Simulation summary

GdNaSSe [R3m], -3% isotropic strain within the (0001) plane
functional: DFT (PBEsol)
maximum atom-resolved spin moment: 6.776 μ_B
strain energy per atom: 14.93 meV per atom
mean in-plane stress σ_∥ (positive = tensile): -3.371 GPa

GdTa3O9 [P21/m]
functional: PBE+U
maximum atom-resolved spin moment: 6.840 μ_B